| Formula | Space group | Functional | Result |
|---|---|---|---|
| CaMg<sub>4</sub>Pd<sub>2</sub> | P4<sub>2</sub>/mnm | the RPA on formation and cohesion (on r2SCAN's orbitals) | cohesive energy E<sub>coh</sub> from ACFDT-RPA 2.48 eV atom⁻¹; formation energy from exact exchange plus RPA correlation (EXX+RPA) -0.46 eV atom⁻¹ |
| CaAgAs | P-62m | the RPA on formation and cohesion (on r2SCAN's orbitals) | cohesive energy E<sub>coh</sub> from ACFDT-RPA 3.21 eV atom⁻¹ |